DFT results

HgCd2Cl6 (C2/m, No. 12), (001) slab, against: Si; band alignment (HSE06, as a correction to r2SCAN+rVV10); HSE06 electron injection barrier from Si: -0.27 eV; hole barrier height from Si (HSE06): 3.05 eV; HSE06 limiting injection barrier from Si: -0.27 eV